Computed values

crystal	system	functional	remark	result
surface reaction CH3OH(ads) → CH3O(ads) + H(ads) on Ru(0001) precovered with 1.9 ethylcyclopentadienyl groups per nm²	1.59 nm² cell	harmonic transition-state theory on rev-vdW-DF2	this method missed its lab check on clean surfaces' barriers	log10 k_fwd (s⁻¹) at 200 °C 7.5; log10 k_fwd (s⁻¹) at 300 °C 8.3; log10 k_fwd (s⁻¹) at 400 °C 8.8; common logarithm of the rate constant of the back reaction in s⁻¹ per site, at 300 °C and unit coverages 2.5
elementary step CH3* + O* → CH2* + OH* on Mo(321)	-	harmonic transition-state theory on r²SCAN+rVV10//rev-vdW-DF2	the same calculation in rev-vdW-DF2 missed its lab check on barriers	log10 of the forward rate coefficient in s⁻¹ per surface site at 200 °C, for unit coverages of the reactants -2.1; log10 of the forward rate coefficient in s⁻¹ per surface site at 300 °C, for unit coverages of the reactants 0.5; log10 of the forward rate coefficient in s⁻¹ per surface site at 400 °C, for unit coverages of the reactants 2.3; common logarithm of the rate constant of the back reaction in s⁻¹ per site, at 300 °C and unit coverages 6.2